First-principles data

DFT-PBE run on CrFe3 (C2/m) finished: average distance from the Cr site to its 12 nearest neighbors = 2.508 angstrom